Relaxed structures from a DFT study of these cases:
- an N vacancy with added 2 H near the interface of SiO2 on the polar faces of Al0.25Ga0.75N
- an N vacancy near the interface of SiO2 on the polar faces of Al0.25Ga0.75N

They can include metastable forms and reference structures, such as a clean host or a free molecule. Learned potentials proposed many of the starting structures, and made any amorphous part.

A periodic cell (Al20Ga59H8N74O73Si33, charge +1), relaxed in r2SCAN:
267
Lattice="11.4786 0 0 -0.4415 11.4701 0 0.8757 -0.6175 24.9292" pbc="T T T"
N 2.265 8.816 0.426
N 8.459 7.162 0.493
N 4.583 11.037 0.558
N 9.364 4.137 0.658
N 6.209 4.874 0.722
N 3.262 5.696 0.692
N 0.123 6.426 0.673
N 5.39 7.907 0.661
N 1.839 0.395 0.842
N 7.184 1.882 0.84
N 0.996 3.374 0.823
N 10.717 9.542 0.817
N 7.742 10.301 0.814
N 10.336 1.117 0.906
N 4.093 2.677 0.932
Ga 7.993 5.383 1.234
Ga 1.885 7.005 1.234
Ga 10.258 7.691 1.208
Ga 4.059 9.273 1.186
Ga 6.751 0.064 1.317
Ga 3.705 0.827 1.278
Ga 11.115 4.678 1.306
Ga 7.178 8.495 1.285
Al 1.013 10.045 1.252
Al 0.555 1.638 1.432
Ga 8.97 2.372 1.373
Ga 2.748 3.956 1.398
Al 4.984 6.149 1.352
Al 9.446 10.836 1.399
Ga 5.871 3.149 1.47
N 7.984 5.422 3.221
N 1.93 6.986 3.228
N 10.23 7.698 3.189
N 7.11 8.463 3.229
N 4.06 9.201 3.196
N 1.056 9.961 3.174
N 6.724 0.071 3.273
N 3.681 0.834 3.259
N 0.581 1.627 3.299
N 8.92 2.388 3.318
N 2.767 3.976 3.334
N 11.123 4.669 3.256
N 4.962 6.19 3.259
N 9.396 10.776 3.275
N 5.861 3.184 3.384
Ga 1.905 0.308 3.84
Ga 0.122 6.458 3.838
Ga 8.463 7.196 3.849
Al 5.377 7.961 3.831
Al 2.334 8.732 3.844
Ga 10.731 9.483 3.82
Ga 10.269 1.11 3.885
Ga 7.157 1.858 3.939
Ga 4.08 2.634 3.918
Ga 0.991 3.423 3.911
Ga 9.344 4.187 3.893
Al 6.271 4.944 3.904
Al 3.216 5.722 3.886
Ga 7.609 10.253 3.869
Ga 4.524 10.998 3.882
N 5.358 7.992 5.746
N 1.884 0.319 5.795
N 10.247 1.104 5.823
N 0.954 3.436 5.844
N 9.387 4.193 5.845
N 6.269 4.927 5.809
N 3.177 5.724 5.8
N 0.138 6.428 5.821
N 8.456 7.214 5.801
N 2.345 8.705 5.781
N 10.709 9.493 5.775
N 7.556 10.284 5.827
N 7.128 1.821 5.88
N 4.069 2.625 5.864
N 4.54 10.979 5.863
Al 6.712 0.07 6.434
Ga 3.647 0.829 6.441
Ga 0.55 1.617 6.396
Ga 8.907 2.386 6.433
Al 11.129 4.672 6.411
Al 1.875 6.951 6.398
Ga 10.235 7.707 6.382
Ga 7.121 8.481 6.446
Al 4.084 9.217 6.394
Ga 0.997 10.004 6.391
Ga 9.355 10.771 6.379
Ga 5.836 3.147 6.519
Ga 2.741 3.92 6.451
Ga 8.022 5.436 6.486
Ga 4.96 6.209 6.467
N 6.691 0.087 8.335
N 0.573 1.59 8.326
N 11.121 4.647 8.298
N 1.878 6.932 8.333
N 10.185 7.722 8.324
N 4.112 9.184 8.327
N 9.336 10.77 8.317
N 3.619 0.851 8.418
N 8.886 2.378 8.365
N 2.778 3.862 8.402
N 7.974 5.417 8.448
N 7.069 8.45 8.412
N 0.989 10.057 8.377
N 5.801 3.17 8.503
N 5.01 6.198 8.462
Al 1.869 0.381 8.941
Ga 10.247 1.106 8.877
Ga 11.511 6.442 8.876
Ga 2.32 8.742 8.854
Ga 10.643 9.493 8.907
Ga 4.503 11.009 8.872
Ga 0.975 3.383 8.991
Ga 9.358 4.156 8.994
Ga 3.244 5.629 9.013
Ga 7.556 10.258 8.974
Ga 7.147 1.834 9.084
Al 4.055 2.609 9.065
Al 6.272 4.92 9.126
Ga 8.438 7.211 9.072
Al 5.376 7.949 9.09
N 1.773 0.387 10.801
N 10.206 1.131 10.79
N 11.556 6.508 10.795
N 4.022 2.641 10.925
N 0.933 3.321 10.936
N 9.412 4.139 10.927
N 2.27 8.729 10.898
N 10.629 9.524 10.892
N 7.533 10.267 10.875
O 4.688 10.678 10.854
H 5.696 10.656 10.947
N 7.239 1.952 11.038
N 3.156 5.718 11.006
N 8.467 7.22 11.026
N 6.281 4.949 11.1
Al 1.806 6.93 11.052
N 5.307 7.981 11.07
Ga 0.917 10.097 11.114
Ga 9.271 10.826 11.276
Al 0.454 1.547 11.439
Al 9.012 2.414 11.469
Ga 5.764 3.118 11.521
Ga 11.18 4.703 11.489
Ga 7.161 8.542 11.617
Al 3.964 9.167 11.591
Ga 2.687 3.869 11.663
Ga 8.126 5.411 11.693
Ga 10.25 7.734 11.677
Ga 4.931 6.187 11.806
Ga 3.462 0.942 12.108
Ga 7.108 0.871 12.662
O 11.604 1.102 13.088
H 2.213 8.696 13.14
O 9.041 1.95 13.201
O 5.75 2.146 13.234
H 2.641 3.901 13.189
O 11.417 5.238 13.208
H 10.501 7.927 13.182
O 3.045 9.14 13.344
O 8.733 5.334 13.406
O 7.255 9.027 13.4
O 4.947 6.258 13.654
O 9.105 10.988 13.808
Si 10.24 1.058 13.929
Si 7.495 10.503 13.954
Si 10.144 5.292 14.188
Si 5.427 2.494 14.807
O 3.88 2.861 15.029
O 6.489 3.684 15.044
O 4.355 10.427 14.981
O 10.268 3.984 15.136
Si 3.272 9.262 15.064
Si 4.37 6.345 15.156
O 10.229 6.561 15.229
O 3.084 5.339 15.281
O 10.657 1.482 15.43
O 3.78 7.83 15.454
O 6.924 10.648 15.466
O 1.288 3.251 15.63
O 5.802 1.242 15.749
Si 2.8 3.822 15.791
Si 11.192 2.952 15.943
O 1.924 9.564 15.873
Si 5.893 -0.349 15.964
O 8.008 5.543 16.12
Si 7.358 4.063 16.343
O 5.399 6.22 16.419
Si 9.148 6.684 16.413
O 8.729 8.263 16.573
O 10.958 9.713 16.696
O 8.382 2.903 16.796
Si 0.992 9.431 17.23
O 3.167 3.815 17.349
Si 9.518 9.416 17.414
O 5.047 10.639 17.429
O 10.85 3.039 17.536
O 6.291 4.114 17.569
O 8.593 10.724 17.691
Si 5.83 5.632 17.89
O 9.709 6.275 17.876
O 1.101 7.974 17.963
Si 9.33 2.915 18.129
O 1.484 10.583 18.269
Si 3.236 4.628 18.737
O 7.131 6.264 18.67
O 4.532 5.61 18.834
O 1.943 5.586 18.888
O 9.952 8.928 18.9
Si 5.476 -0.382 19
O 9.152 1.555 18.964
Si 8.667 5.772 19.024
Si 8.567 0.056 19.054
O 4.522 0.921 19.145
O 8.871 4.157 19.077
O 6.985 0.096 19.266
Si 1.489 7.084 19.293
Si 1.733 -0.345 19.802
O 3.395 3.447 19.805
O 4.558 9.77 19.831
O 2.128 1.205 20.002
O 2.736 7.842 19.983
Si 3.607 1.883 20.104
O 11.24 10.896 20.226
Si 10.036 9.83 20.254
O 8.706 10.731 20.345
O 9.095 6.449 20.412
O 11.744 6.863 20.355
Si 3.357 9.135 20.733
O 2.219 10.282 20.817
Si 10.365 7.113 21.16
O 10.213 8.708 21.378
O 4.358 1.933 21.523
O 5.771 -0.256 22.067
O 3.673 8.675 22.262
Si 5.243 1.156 22.603
O 10.228 6.47 22.676
O 6.163 8.612 23.128
O 5.337 4.16 23.21
O 1.566 7.286 23.198
O 8.773 4.102 23.344
O 11.492 4.208 23.265
O 2.736 4.688 23.309
O 6.444 1.917 23.385
O 10.151 1.887 23.36
O 7.412 6.237 23.376
O 8.175 -0.581 23.539
O 1.523 0.86 23.464
O 4.679 6.584 23.507
O 8.736 8.312 23.527
Si 2.687 8.366 23.535
Ga 5.991 10.345 23.499
Ga 1.164 5.549 23.646
O 1.972 9.841 23.65
O 10.311 10.338 23.606
O 4.107 0.631 23.718
Ga 7.011 3.71 23.706
Si 8.968 6.73 23.682
Si 10.189 3.435 23.768
Si 4.188 5.055 23.815
Si 6.148 7.21 23.808
Ga 11.255 0.581 23.853
Si 2.688 -0.075 24.009
Si 8.836 9.839 23.972
H 8.016 1.239 24.743
H 1.9 2.747 24.726
H 11.539 9.015 24.725
H 5.064 2.111 24.849

A periodic cell (Al20Ga59H8N74O73Si33, charge +1), relaxed in r2SCAN:
267
Lattice="11.4786 0 0 -0.4415 11.4701 0 0.8757 -0.6175 24.9292" pbc="T T T"
N 2.273 8.813 0.422
N 8.465 7.159 0.496
N 4.587 11.034 0.562
N 9.371 4.133 0.66
N 6.214 4.868 0.724
N 3.267 5.691 0.696
N 0.13 6.422 0.676
N 5.396 7.901 0.665
N 1.848 0.39 0.835
N 7.19 1.877 0.842
N 1.003 3.369 0.823
N 10.728 9.538 0.817
N 7.747 10.294 0.817
N 10.343 1.112 0.91
N 4.1 2.671 0.933
Ga 7.999 5.379 1.235
Ga 1.891 7.003 1.238
Ga 10.266 7.687 1.211
Ga 4.064 9.268 1.189
Ga 6.757 0.06 1.322
Ga 3.71 0.823 1.285
Ga 11.123 4.674 1.308
Ga 7.183 8.49 1.291
Al 1.024 10.041 1.253
Al 0.564 1.632 1.433
Ga 8.976 2.368 1.375
Ga 2.754 3.95 1.402
Al 4.989 6.144 1.356
Al 9.453 10.829 1.399
Ga 5.877 3.143 1.473
N 7.992 5.417 3.222
N 1.937 6.982 3.233
N 10.239 7.692 3.191
N 7.116 8.456 3.235
N 4.066 9.195 3.199
N 1.066 9.957 3.177
N 6.73 0.063 3.276
N 3.687 0.827 3.262
N 0.591 1.619 3.299
N 8.927 2.38 3.321
N 2.772 3.97 3.338
N 11.132 4.663 3.258
N 4.967 6.186 3.262
N 9.404 10.768 3.276
N 5.867 3.177 3.387
Ga 0.13 6.452 3.843
Al 5.382 7.957 3.839
Ga 10.742 9.476 3.823
Ga 1.913 0.302 3.851
Ga 10.279 1.102 3.883
Ga 7.163 1.849 3.942
Ga 4.083 2.626 3.922
Ga 0.997 3.414 3.917
Ga 9.352 4.182 3.891
Al 6.277 4.94 3.902
Al 3.222 5.716 3.89
Ga 8.472 7.191 3.853
Al 2.343 8.728 3.853
Ga 7.618 10.247 3.873
Ga 4.53 10.991 3.886
N 1.894 0.311 5.807
N 10.26 1.094 5.819
N 9.394 4.186 5.842
N 6.275 4.925 5.805
N 3.183 5.717 5.805
N 0.146 6.42 5.827
N 8.468 7.207 5.806
N 5.364 7.991 5.756
N 2.357 8.7 5.795
N 10.722 9.484 5.778
N 7.566 10.277 5.83
N 7.133 1.811 5.885
N 4.069 2.614 5.867
N 0.957 3.425 5.851
N 4.545 10.972 5.861
Al 6.712 0.055 6.437
Ga 0.558 1.605 6.411
Ga 8.922 2.375 6.421
Al 11.133 4.665 6.416
Al 1.882 6.945 6.406
Ga 10.246 7.702 6.391
Ga 7.131 8.473 6.447
Al 4.094 9.22 6.417
Ga 1.006 9.997 6.407
Ga 9.37 10.763 6.378
Ga 3.66 0.815 6.462
Ga 5.836 3.146 6.503
Ga 2.745 3.911 6.454
Ga 8.03 5.427 6.483
Ga 4.966 6.206 6.468
N 6.697 0.065 8.335
N 0.576 1.574 8.344
N 8.904 2.364 8.349
N 11.119 4.637 8.304
N 1.884 6.925 8.343
N 10.199 7.716 8.336
N 9.355 10.758 8.313
N 3.634 0.84 8.435
N 2.777 3.856 8.406
N 7.979 5.405 8.442
N 7.085 8.441 8.416
N 4.126 9.191 8.356
N 0.998 10.05 8.396
N 5.796 3.173 8.485
N 5.017 6.197 8.463
Ga 10.246 1.085 8.903
Ga 11.517 6.428 8.889
Ga 2.333 8.735 8.867
Ga 10.652 9.489 8.933
Ga 7.585 10.25 8.949
Al 1.883 0.373 8.96
Ga 7.15 1.837 9.005
Ga 0.973 3.373 8.995
Ga 9.355 4.137 8.998
Ga 3.251 5.623 9.014
Ga 4.523 11.008 8.979
Al 4.053 2.601 9.061
Al 6.275 4.915 9.115
Ga 8.451 7.196 9.066
Al 5.388 7.948 9.094
N 1.78 0.379 10.828
N 10.192 1.112 10.815
N 11.561 6.473 10.812
N 4.019 2.635 10.93
N 0.928 3.313 10.937
N 9.367 4.083 10.928
N 2.292 8.711 10.91
N 10.656 9.504 10.921
N 7.629 10.239 10.854
O 4.631 10.787 10.938
N 7.176 1.811 10.961
N 3.167 5.709 11.004
N 8.48 7.195 11.02
N 6.282 4.912 11.093
Al 1.813 6.916 11.056
N 5.323 7.984 11.071
Ga 0.946 10.077 11.127
Al 0.447 1.548 11.448
Ga 9.354 10.818 11.423
Al 8.934 2.344 11.496
Ga 5.777 3.059 11.453
Ga 11.145 4.661 11.5
Ga 7.174 8.495 11.618
Al 4 9.223 11.565
Ga 6.821 0.029 11.747
Ga 2.682 3.867 11.662
Ga 8.121 5.386 11.691
Ga 10.264 7.706 11.688
Ga 4.932 6.174 11.808
Ga 3.447 0.925 12.117
O 11.595 1.117 13.099
H 2.268 8.68 13.115
O 9.07 2.129 13.239
H 2.6 3.935 13.183
O 11.35 5.195 13.221
H 10.491 7.9 13.195
O 5.889 2.267 13.331
O 3.061 9.183 13.338
H 6.865 2.203 13.426
O 8.672 5.335 13.425
O 7.308 8.986 13.399
O 9.005 11.088 13.571
O 4.945 6.239 13.662
Si 7.365 10.553 13.76
Si 10.197 1.15 13.89
Si 10.084 5.291 14.205
Si 5.369 2.58 14.917
O 3.824 2.946 14.976
O 4.303 10.495 15.012
Si 3.262 9.293 15.056
O 6.445 3.744 15.151
O 10.214 4.025 15.209
Si 4.364 6.372 15.161
O 10.182 6.584 15.222
O 3.033 5.413 15.28
O 6.887 10.855 15.284
O 10.615 1.499 15.416
O 3.836 7.883 15.438
O 1.244 3.294 15.641
O 5.682 1.317 15.844
Si 2.743 3.894 15.778
Si 5.879 -0.28 15.94
O 1.898 9.54 15.86
Si 11.149 2.964 15.959
O 7.989 5.57 16.173
Si 7.35 4.097 16.432
O 5.369 6.215 16.443
Si 9.132 6.718 16.43
O 8.703 8.294 16.592
O 10.936 9.735 16.704
O 8.356 2.911 16.849
Si 0.973 9.427 17.223
O 3.176 3.863 17.32
Si 9.497 9.445 17.428
O 5.174 10.638 17.414
O 10.836 3.022 17.56
O 6.291 4.149 17.661
O 8.563 10.751 17.712
Si 5.813 5.673 17.93
O 9.702 6.316 17.894
O 1.071 7.967 17.953
Si 9.322 2.93 18.171
O 1.488 10.572 18.259
Si 3.231 4.643 18.73
O 7.12 6.314 18.697
O 1.924 5.581 18.886
O 4.507 5.649 18.862
O 9.94 8.953 18.91
Si 5.502 -0.388 18.986
O 9.142 1.577 19.016
Si 8.659 5.812 19.041
Si 8.563 0.075 19.093
O 4.521 0.903 19.091
O 8.873 4.195 19.093
O 6.985 0.114 19.333
Si 1.473 7.085 19.284
Si 1.746 -0.345 19.79
O 3.411 3.438 19.765
O 4.561 9.761 19.799
O 2.145 1.205 19.978
O 2.723 7.85 19.958
Si 3.628 1.873 20.067
O 11.255 10.907 20.223
Si 10.047 9.845 20.266
O 9.086 6.483 20.432
O 11.738 6.862 20.354
O 8.721 10.748 20.373
Si 3.362 9.131 20.713
O 2.236 10.289 20.806
Si 10.37 7.126 21.172
O 10.239 8.723 21.388
O 4.397 1.921 21.476
O 5.761 -0.275 22.075
O 3.677 8.655 22.238
Si 5.251 1.152 22.589
O 10.237 6.474 22.684
O 6.161 8.608 23.136
O 5.337 4.148 23.217
O 1.571 7.285 23.197
O 8.778 4.099 23.347
O 11.496 4.207 23.266
O 2.74 4.684 23.311
O 6.456 1.91 23.369
O 10.155 1.885 23.362
O 7.417 6.233 23.379
O 1.522 0.854 23.462
O 4.685 6.575 23.509
O 8.737 8.309 23.524
Si 2.7 8.362 23.524
Ga 5.994 10.341 23.508
O 7.736 10.885 23.543
Ga 1.169 5.548 23.648
O 1.998 9.844 23.635
O 10.313 10.335 23.613
O 4.101 0.66 23.703
Ga 7.016 3.701 23.706
Si 8.972 6.728 23.686
Si 10.194 3.432 23.77
Si 4.191 5.048 23.82
Si 6.153 7.205 23.813
Ga 11.258 0.578 23.858
Si 2.697 -0.072 24.002
Si 8.838 9.835 23.976
H 8.022 1.234 24.745
H 1.908 2.742 24.727
H 11.55 9.008 24.724
H 5.064 2.101 24.849

A periodic cell (Al20Ga59H8N74O73Si33, charge +1), relaxed in r2SCAN:
267
Lattice="11.4786 0 0 -0.4415 11.4701 0 0.8757 -0.6175 24.9292" pbc="T T T"
N 2.286 8.804 0.412
N 8.473 7.151 0.486
N 9.385 4.124 0.649
N 4.599 11.025 0.555
N 6.225 4.86 0.718
N 3.28 5.682 0.688
N 0.139 6.412 0.659
N 5.407 7.894 0.66
N 1.857 0.385 0.824
N 7.206 1.872 0.83
N 1.014 3.361 0.81
N 10.739 9.529 0.801
N 7.759 10.285 0.816
N 10.356 1.108 0.898
N 4.113 2.664 0.915
Ga 8.014 5.368 1.218
Ga 1.899 6.995 1.216
Ga 10.279 7.68 1.192
Ga 4.076 9.261 1.178
Al 1.034 10.036 1.233
Ga 6.77 0.055 1.303
Ga 3.719 0.817 1.264
Ga 11.136 4.665 1.296
Al 5.001 6.137 1.346
Ga 7.194 8.481 1.285
Al 0.575 1.625 1.423
Ga 8.991 2.36 1.368
Ga 2.765 3.938 1.385
Al 9.47 10.824 1.383
Ga 5.888 3.132 1.459
N 3.698 0.825 3.243
N 11.147 4.654 3.248
N 8.012 5.407 3.208
N 1.947 6.974 3.21
N 10.257 7.688 3.171
N 7.133 8.45 3.241
N 4.084 9.189 3.199
N 1.076 9.954 3.157
N 6.748 0.062 3.259
N 0.605 1.613 3.29
N 8.945 2.372 3.316
N 2.784 3.956 3.321
N 4.984 6.181 3.261
N 9.425 10.765 3.261
N 5.88 3.164 3.374
Ga 1.927 0.297 3.84
Ga 0.141 6.444 3.828
Ga 8.501 7.177 3.831
Al 5.397 7.951 3.834
Al 2.346 8.722 3.823
Ga 10.757 9.47 3.812
Ga 7.641 10.255 3.849
Ga 10.299 1.095 3.883
Ga 7.182 1.843 3.935
Ga 4.096 2.617 3.914
Ga 1.01 3.404 3.912
Ga 9.372 4.171 3.887
Al 6.301 4.923 3.876
Al 3.225 5.704 3.856
Ga 4.546 11 3.861
N 1.914 0.308 5.795
N 10.284 1.087 5.821
N 0.97 3.415 5.849
N 9.413 4.177 5.84
N 6.306 4.902 5.78
N 3.185 5.7 5.766
N 0.16 6.411 5.809
N 8.511 7.19 5.787
N 5.385 7.984 5.797
N 2.357 8.696 5.752
N 10.736 9.477 5.766
N 7.597 10.292 5.81
N 4.563 10.989 5.832
N 7.156 1.803 5.879
N 4.085 2.61 5.863
Al 4.067 9.256 6.339
Al 6.729 0.051 6.435
Ga 0.581 1.594 6.425
Ga 8.944 2.365 6.426
Al 11.152 4.661 6.418
Ga 4.962 6.135 6.381
Al 1.894 6.94 6.378
Ga 10.284 7.699 6.404
Ga 7.217 8.488 6.367
Ga 1.015 9.998 6.401
Ga 9.403 10.76 6.392
Ga 3.67 0.813 6.472
Ga 5.856 3.127 6.499
Ga 2.753 3.901 6.452
Ga 8.054 5.418 6.478
N 6.715 0.049 8.336
N 11.139 4.64 8.307
N 1.907 6.916 8.289
N 4.118 9.216 8.271
N 9.39 10.744 8.33
N 3.65 0.829 8.447
N 0.606 1.558 8.362
N 8.925 2.354 8.353
N 2.794 3.863 8.401
N 7.993 5.407 8.436
N 5.021 6.17 8.414
N 10.236 7.719 8.354
N 7.152 8.451 8.361
N 1.023 10.045 8.365
N 5.816 3.17 8.476
Al 5.414 7.949 8.493
Ga 10.272 1.077 8.923
Ga 0.088 6.429 8.91
Ga 2.338 8.719 8.864
Al 1.902 0.338 9.007
Ga 7.167 1.829 9.011
Ga 0.99 3.366 8.999
Ga 9.376 4.134 8.997
Ga 3.238 5.639 9.024
Ga 10.713 9.493 8.984
Ga 7.617 10.257 8.965
Ga 4.54 10.997 9.01
Al 4.066 2.603 9.057
Al 6.291 4.912 9.117
Ga 8.488 7.188 9.071
N 10.21 1.103 10.834
N 0.13 6.472 10.837
N 2.346 8.69 10.807
N 1.799 0.339 10.879
N 4.031 2.667 10.913
N 0.939 3.306 10.935
N 9.377 4.083 10.922
N 7.657 10.215 10.867
O 4.657 10.715 10.929
N 7.185 1.794 10.964
N 3.188 5.723 11.01
N 8.487 7.196 11.016
N 10.724 9.505 10.98
N 6.286 4.921 11.082
Al 1.85 6.95 11.171
Ga 1.047 10.027 11.326
Al 0.47 1.537 11.469
Al 8.945 2.341 11.501
Ga 5.789 3.051 11.454
Ga 11.159 4.655 11.511
Ga 9.392 10.807 11.458
Ga 2.687 3.869 11.659
Ga 8.127 5.38 11.686
Ga 10.293 7.7 11.705
Ga 7.255 8.508 11.714
Ga 6.823 -0.003 11.765
Al 3.86 9.299 11.773
Ga 4.911 6.067 11.934
N 5.303 8.031 11.923
Ga 3.456 0.977 12.162
H 5.415 8.036 12.949
O 11.611 1.186 13.134
O 9.08 2.177 13.244
H 2.584 3.963 13.178
O 11.318 5.173 13.238
H 10.448 7.853 13.22
O 2.769 9.455 13.196
O 5.871 2.299 13.324
O 8.641 5.332 13.425
H 6.844 2.266 13.453
O 7.512 9.007 13.476
O 9.471 -0.322 13.597
O 4.943 5.844 13.764
Si 7.412 10.576 13.807
Si 10.205 1.208 13.912
Si 10.05 5.295 14.217
Si 3.127 9.317 14.792
Si 5.314 2.594 14.912
O 3.778 3.005 14.984
O 3.802 7.874 14.966
O 4.271 10.445 14.963
Si 4.263 6.339 15.147
O 6.424 3.721 15.16
O 10.171 4.053 15.25
O 10.129 6.6 15.218
O 6.85 10.888 15.292
O 2.901 5.449 15.373
O 10.579 1.532 15.452
O 1.196 3.297 15.702
O 5.581 1.299 15.804
Si 2.689 3.906 15.829
O 1.91 9.47 15.845
Si 5.797 -0.3 15.899
Si 11.099 2.993 16.011
O 7.898 5.629 16.152
Si 7.292 4.144 16.436
Si 9.072 6.748 16.421
O 5.212 6.347 16.491
O 8.679 8.33 16.587
O 10.942 9.731 16.7
O 8.298 2.973 16.886
Si 0.989 9.402 17.19
O 3.16 3.842 17.359
Si 9.5 9.466 17.419
O 5.12 10.638 17.387
O 10.773 3.06 17.608
O 6.205 4.226 17.634
O 8.592 10.791 17.705
Si 5.73 5.744 17.935
O 9.627 6.319 17.883
O 1.052 7.947 17.943
Si 9.255 2.973 18.211
O 1.5 10.544 18.242
O 7.051 6.367 18.697
Si 3.2 4.637 18.763
O 1.882 5.561 18.905
O 4.457 5.664 18.908
O 9.915 8.955 18.904
Si 5.475 -0.398 18.954
O 9.072 1.612 19.04
Si 8.586 5.852 19.046
Si 8.546 0.087 19.084
O 4.52 0.91 19.087
O 8.792 4.234 19.136
O 6.966 0.075 19.305
Si 1.443 7.075 19.276
Si 1.741 -0.36 19.764
O 3.391 3.436 19.803
O 4.531 9.757 19.779
O 2.139 1.191 19.96
O 2.691 7.837 19.961
Si 3.617 1.865 20.065
O 11.245 10.91 20.192
O 11.699 6.864 20.341
Si 10.032 9.857 20.251
O 9.031 6.534 20.428
O 8.713 10.768 20.367
Si 3.34 9.123 20.696
O 2.213 10.279 20.804
Si 10.338 7.145 21.156
O 10.224 8.742 21.385
O 4.384 1.901 21.479
O 5.78 -0.283 22.06
O 3.678 8.653 22.222
Si 5.258 1.138 22.576
O 10.226 6.472 22.663
O 6.163 8.599 23.13
O 5.348 4.143 23.205
O 11.499 4.203 23.249
O 1.579 7.275 23.189
O 8.785 4.09 23.343
O 2.749 4.672 23.308
O 1.534 0.846 23.448
O 6.46 1.902 23.359
O 10.164 1.875 23.35
O 7.419 6.222 23.374
O 4.689 6.569 23.503
O 8.733 8.301 23.525
Si 2.708 8.353 23.509
Ga 6.002 10.333 23.494
O 7.744 10.878 23.547
Ga 1.176 5.539 23.629
O 2 9.83 23.635
O 10.323 10.325 23.618
O 4.118 0.633 23.698
Ga 7.023 3.691 23.693
Si 8.973 6.72 23.676
Ga 11.27 0.571 23.844
Si 10.204 3.423 23.757
Si 4.201 5.039 23.81
Si 6.158 7.196 23.805
Si 2.705 -0.083 23.989
Si 8.847 9.826 23.973
H 8.043 1.23 24.733
H 1.917 2.732 24.713
H 11.56 9.001 24.709
H 5.082 2.096 24.832
